Simulation summary

DFT (r2SCAN) gives the (0 1 0) facet of SnGeSTe (Cm, #8) (8.4 Å film) (remark: doubtful: it includes the strain energy of another functional's geometry) an E_surf of 0.24 J m-2. DFT (r2SCAN) gives the (010) surface of HfZr2N3 (Pmmn) (4.6 Å film) (remark: doubtful: it includes the strain energy of another functional's geometry) an E_surf of 1.64 J m-2. EAM (force field) gives the (100) surface of TaWMo (I4mm) (9.5 Å film) an E_surf of 2.64 J m-2. DFT (PBEsol) predicts that the (10-10) facet of wurtzite AlP (P6₃mc, #186) (13.4 Å film) has an E_surf of 0.88 J m-2. PET-OMat-S (machine-learned potential) gives the (0001) facet of V₃S₄ (P6₃/m, #176) (6.4 Å film) an E_surf of 0.81 J m-2. DFT (PBEsol) gives the (001) surface of Th2S3-type Ti2O3 (Pnma) (8.2 Å film) (remark: doubtful: it includes the strain energy of another functional's geometry) an E_surf of 2.00 J m-2. DFT (PBE) gives the (0001) facet of Fe₂S₃ (R-3c, #167) (9.1 Å film) (remark: doubtful) an E_surf of 1.21 J m-2. DFT (PBEsol) predicts that the (1 1 0) facet of rock-salt CdSe (4.0 Å film) has an E_surf of 0.40 J m-2. PET-OMat-S (machine-learned potential) gives the (1 0 0) facet of BiIn (P4/nmm, #129) (7.4 Å film) an E_surf of 0.31 J m-2. DFT-LDA gives the (11-20) facet of Hg₂CdS₃ (P3m1, #156) (6.3 Å film) (remark: doubtful: it includes the strain energy of another functional's geometry) an E_surf of 0.49 J m-2. SCAN predicts that the (1 1 0) facet of AlN (F-43m, #216) (6.2 Å film) (remark: doubtful: it includes the strain energy of another functional's geometry) has an E_surf of 2.47 J m-2. SevenNet-l3i5 (machine-learned potential) gives the (0 1 0) facet of Ta₂O₅ (Cmmm, #65) (19.5 Å film) an E_surf of 0.66 J m-2. DFT (PBE) gives the (11-20) facet of Al₅P₂As₃ (R3m, #160) (6.0 Å film) an E_surf of 0.81 J m-2. DFT-LDA predicts that the (1 0 0) facet of AlInN₂ (Pna2₁, #33) (14.3 Å film) (remark: doubtful: it includes the strain energy of another functional's geometry) has an E_surf of 2.00 J m-2. SevenNet-l3i5 (machine-learned potential) predicts that the (0001) facet of SnInAu (R-3m, #166) (7.6 Å film) has an E_surf of 0.26 J m-2. DFT (PBE) predicts that the (11-20) facet of YLa₃O₆ (P3m1, #156) (5.8 Å film) (remark: doubtful: it includes the strain energy of another functional's geometry) has an E_surf of 1.06 J m-2. DFT (r2SCAN) gives the (1 1 1) facet of Cd₃Nb (Pm-3m, #221) (7.3 Å film) an E_surf of 1.47 J m-2. SevenNet-0 (machine-learned potential) gives the (1 1 0) facet of SnGaCo₂ (P4/mmm, #123) (6.4 Å film) an E_surf of 1.04 J m-2. revPBE predicts that the (0 1 0) facet of AlY₃O₆ (Cm, #8) (6.9 Å film) (remark: doubtful: it includes the strain energy of another functional's geometry) has an E_surf of 0.61 J m-2. DFT (PBEsol) gives the (11-20) facet of WZrN₂ (P-6m2, #187) (5.5 Å film) an E_surf of 0.98 J m-2. DFT (PBE) gives the (0 1 0) facet of MoTiZnO₆ (Cm, #8) (7.3 Å film) (remark: doubtful: it includes the strain energy of another functional's geometry) an E_surf of 0.43 J m-2. DFT-LDA gives the (0 1 0) facet of SnGe₂STe₂ (Cm, #8) (4.2 Å film) (remark: doubtful: it includes the strain energy of another functional's geometry) an E_surf of 0.35 J m-2. MACE-MPA-0 (machine-learned potential) gives the (0 0 1) facet of Co (Fd-3m, #227) (7.6 Å film) an E_surf of 2.44 J m-2. Experimentally, Co (Fm-3m) has a mean surface energy of 1.95 J/m² (solid-vapour, near melting point). DFT-LDA predicts that the (11-20) surface of Zr2IrAuSn2 (R3m) (6.8 Å film) has an E_surf of 2.09 J m-2. DFT (PBE) predicts that the (1 1 0) facet of TaNbC₂ (P4/mmm, #123) (4.4 Å film) has an E_surf of 1.73 J m-2. PBE+D3(BJ) gives the (11-20) facet of InAlSbBi (R3m, #160) (9.2 Å film) an E_surf of 0.56 J m-2. SevenNet-l3i5+D3(BJ) (machine-learned potential) predicts that the (0 1 0) facet of AlAgO₂ (Pna2₁, #33) (3.4 Å film) has an E_surf of 1.52 J m-2. DFT (PBEsol) predicts that the (1 1 0) facet of LaH₃ (Fm-3m, #225) (9.7 Å film) has an E_surf of 0.91 J m-2. DFT (r2SCAN) predicts that the (10-10) facet of Zr₃Nb₂HfC₃N₃ (P31m, #157) (14.3 Å film) (remark: doubtful: it includes the strain energy of another functional's geometry) has an E_surf of 2.98 J m-2. PET-OMAD-S (machine-learned potential) predicts that the (11-20) facet of Zn₃CuAg (P3m1, #156) (4.2 Å film) has an E_surf of 1.03 J m-2. DFT (PBEsol) predicts that the (0 1 0) facet of Si₂As₂O (Cmc2₁, #36) (6.3 Å film) has an E_surf of 0.16 J m-2. PET-MAD-S 1.6 (machine-learned potential) predicts that the (10-10) facet of ZrHf (R-3m, #166) (5.5 Å film) has an E_surf of 1.78 J m-2.